{"formula": "4H-SiC", "sg": "P63mc", "case": "P on C's site next to a vacancy of Si, on the hexagonal site of C and the quasi-cubic site of Si, net spin 1 μB at charge -2 and 0 μB at charge -3, in a metastable form at charge -3", "xc": "r²SCAN + one-dimensional multiphonon theory with HSE06 coupling", "remark": "the same atoms are lower as another defect; such values missed their lab check badly, and real capture can be far faster", "direct MPE electron capture cross section at 300 K (initial charge -2) [cm²]": 1.5e-19}
{"formula": "wurtzite GaN", "case": "substitutional Li impurity at the Ga site, net spin 1 μB at charge -1 and 0 μB at charge -2", "xc": "DD-r²SCAN + one-dimensional multiphonon theory with HSE06 coupling", "remark": "the carrier changes its orbital on the way; such values missed their lab check badly, and real capture can be far faster", "direct MPE electron capture cross section at 300 K (initial charge -1) [cm²]": 2.7e-24}
{"formula": "monoclinic Ga2O3", "case": "substitutional N impurity at the O site, on the O site with 3 Ga neighbours at a mean 1.91 Å, net spin 0 μB at charge +3 and 1 μB at charge +2, in a metastable form at charge +3", "xc": "DD-r²SCAN + one-dimensional multiphonon theory with HSE06 coupling", "remark": "one charge is never the lowest (negative U); a lower electronic state was found; the host also self-traps holes; the repulsion is overstated; such values missed their lab check badly, and real capture can be far faster", "direct non-radiative multiphonon capture cross-section for holes at 300 K, defect initially in charge state +2 [cm²]": 5.7e-24}
{"formula": "monoclinic HfO2", "case": "Ru in an interstitial position, net spin 0 μB at charge 0 and 1 μB at charge -1, in a metastable form at charge -1", "xc": "r²SCAN + one-dimensional multiphonon theory with HSE06 coupling", "remark": "one charge is never the lowest (negative U); from an extrapolated curve; near or past the s-wave limit, so it only shows fast capture; such values missed their lab check badly, and real capture can be far faster", "direct MPE electron capture cross section at 300 K (initial charge 0) [cm²]": 7.8e-15}
{"formula": "HfZrO4", "sg": "Pc", "case": "W on Hf's site, net spin 0 μB at charge +2 and 1 μB at charge +1", "xc": "HSE06 + one-dimensional multiphonon theory", "remark": "other routes probably dominate; such values missed their lab check badly, and real capture can be far faster", "direct MPE electron capture cross section at 300 K (initial charge +2) [cm²]": 4.7e-21, "direct MPE electron capture cross section at 150 K (initial charge +2) [cm²]": 1.6e-21, "direct MPE electron capture cross section at 450 K (initial charge +2) [cm²]": 2.4e-20, "Cn (300 K, direct multiphonon capture, defect charge q = +2 before capture) [cm³/s]": 4.1e-14, "activation energy of the electron capture cross-section near 300 K, charge state +2 [eV]": 0.08}
{"formula": "α-quartz SiO2", "sg": "P3221", "case": "P on Si's site next to a vacancy of O, net spin 0 μB at charge +1 and 1 μB at charge 0, in a metastable form at charge 0", "xc": "DD-r²SCAN + one-dimensional multiphonon theory with HSE06 coupling", "remark": "the carrier changes its orbital on the way; one vibration describes it poorly; from an extrapolated curve; such values missed their lab check badly, and real capture can be far faster", "direct MPE electron capture cross section at 300 K (initial charge +1) [cm²]": 1.2e-14}
{"formula": "alpha-Al2O3", "case": "C in an interstitial position, net spin 1 μB at charge -1 and 0 μB at charge -2", "xc": "DD-r²SCAN + one-dimensional multiphonon theory with HSE06 coupling", "remark": "depends on where the coupling is taken; such values missed their lab check badly, and real capture can be far faster", "direct MPE electron capture cross section at 300 K (initial charge -1) [cm²]": 4.6e-20}
{"formula": "c-Si", "case": "substitutional Mg dopant, net spin 2 μB at charge 0 and 1 μB at charge -1", "xc": "HISS + one-dimensional multiphonon theory with HSE06 coupling", "remark": "the spin is unsure; the carrier changes its orbital on the way; from an extrapolated curve; other routes probably dominate; such values missed their lab check badly, and real capture can be far faster", "direct non-radiative multiphonon capture cross-section for holes at 300 K, defect initially in charge state -1 [cm²]": 1.2e-18}
{"formula": "β-Si3N4", "case": "N-site vacancy, on the N site with 3 Si neighbours at a mean 1.74 Å, net spin 1 μB at charge 0 and 0 μB at charge -1, in a metastable form at charge 0", "xc": "DD-r²SCAN + one-dimensional multiphonon theory with HSE06 coupling", "remark": "other routes probably dominate; such values missed their lab check badly, and real capture can be far faster", "direct non-radiative multiphonon capture cross-section for holes at 300 K, defect initially in charge state -1 [cm²]": 4e-24}
{"formula": "zinc-blende Si0.5Ge0.5", "case": "vacancy-F pair (V_Ge–F_i), an ordered alloy, net spin 0 μB at charge +1 and 1 μB at charge 0", "xc": "HSE06 + one-dimensional multiphonon theory", "remark": "the same atoms are lower as another defect; one charge is never the lowest (negative U); such values missed their lab check badly, and real capture can be far faster", "direct non-radiative multiphonon capture cross-section for holes at 300 K, defect initially in charge state 0 [cm²]": 2.3e-14, "direct non-radiative multiphonon capture cross-section for holes at 150 K, defect initially in charge state 0 [cm²]": 4.2e-14, "direct non-radiative multiphonon capture cross-section for holes at 450 K, defect initially in charge state 0 [cm²]": 1.5e-14, "nonradiative hole capture coefficient at 300 K, direct multiphonon emission, for a centre initially in charge state 0 [cm³/s]": 3.9e-07, "thermal activation energy of σp near 300 K, hole capture by the defect in charge state 0 [eV]": -0.02}
{"formula": "monoclinic ZrO2", "case": "substitutional Rh impurity at the Zr site, net spin 1 μB at charge -4 and 0 μB at charge -5, in a metastable form at charge -4", "xc": "HSE06 + one-dimensional multiphonon theory", "remark": "one charge is never the lowest (negative U); it has rearranged away from the named sites; one vibration describes it poorly; the repulsion is overstated; such values missed their lab check badly, and real capture can be far faster", "direct MPE electron capture cross section at 300 K (initial charge -4) [cm²]": 4.6e-24, "direct MPE electron capture cross section at 450 K (initial charge -4) [cm²]": 1.2e-22, "Cn (300 K, direct multiphonon capture, defect charge q = -4 before capture) [cm³/s]": 3.1e-17, "activation energy of the electron capture cross-section near 300 K, charge state -4 [eV]": 0.23}
{"formula": "wurtzite ZnO", "sg": "P63mc", "case": "substitutional Ag impurity at the Zn site, net spin 2 μB at charge +1 and 1 μB at charge 0", "xc": "HSE06 + one-dimensional multiphonon theory", "remark": "such values missed their lab check badly, and real capture can be far faster", "direct non-radiative multiphonon capture cross-section for holes at 300 K, defect initially in charge state 0 [cm²]": 5.6e-15, "direct non-radiative multiphonon capture cross-section for holes at 150 K, defect initially in charge state 0 [cm²]": 7.5e-15, "direct non-radiative multiphonon capture cross-section for holes at 450 K, defect initially in charge state 0 [cm²]": 4.7e-15, "nonradiative hole capture coefficient at 300 K, direct multiphonon emission, for a centre initially in charge state 0 [cm³/s]": 5e-08, "thermal activation energy of σp near 300 K, hole capture by the defect in charge state 0 [eV]": -0.01}
{"formula": "InGaZnO4", "sg": "P2/m", "case": "Li on Zn's site next to a vacancy of O, with its cations ordered, on the O site with 3 In + 1 Zn neighbours at a mean 2.12 Å, net spin 1 μB at charge 0 and 0 μB at charge -1", "xc": "r²SCAN + one-dimensional multiphonon theory with HSE06 coupling", "remark": "one charge is never the lowest (negative U); one charge would lose its carrier to a band; from an extrapolated curve; other routes probably dominate; such values missed their lab check badly, and real capture can be far faster", "direct non-radiative multiphonon capture cross-section for holes at 300 K, defect initially in charge state -1 [cm²]": 8e-19}
{"formula": "zinc-blende InP", "sg": "F-43m", "case": "Au on In's site, net spin 3 μB at charge +1 and 2 μB at charge 0", "xc": "HSE06 + one-dimensional multiphonon theory", "remark": "the spin is unsure; such values missed their lab check badly, and real capture can be far faster", "direct non-radiative multiphonon capture cross-section for holes at 300 K, defect initially in charge state 0 [cm²]": 1.2e-14, "direct non-radiative multiphonon capture cross-section for holes at 150 K, defect initially in charge state 0 [cm²]": 1.4e-14, "direct non-radiative multiphonon capture cross-section for holes at 450 K, defect initially in charge state 0 [cm²]": 1e-14, "nonradiative hole capture coefficient at 300 K, direct multiphonon emission, for a centre initially in charge state 0 [cm³/s]": 1.7e-07, "thermal activation energy of σp near 300 K, hole capture by the defect in charge state 0 [eV]": -0.01}
{"formula": "zinc-blende GaAs", "sg": "F-43m", "case": "Ir in an interstitial position, net spin 2 μB at charge +1 and 1 μB at charge 0, in a metastable form at charge +1", "xc": "DD-r²SCAN + one-dimensional multiphonon theory with HSE06 coupling", "remark": "the spin is unsure; from an extrapolated curve; such values missed their lab check badly, and real capture can be far faster", "direct non-radiative multiphonon capture cross-section for holes at 300 K, defect initially in charge state 0 [cm²]": 9.7e-15}
{"formula": "wurtzite AlN", "case": "substitutional B impurity at the Al site, net spin 1 μB at charge +1 and 0 μB at charge 0", "xc": "DD-r²SCAN + one-dimensional multiphonon theory with HSE06 coupling", "remark": "from an extrapolated curve; such values missed their lab check badly, and real capture can be far faster", "direct non-radiative multiphonon capture cross-section for holes at 300 K, defect initially in charge state 0 [cm²]": 1e-16}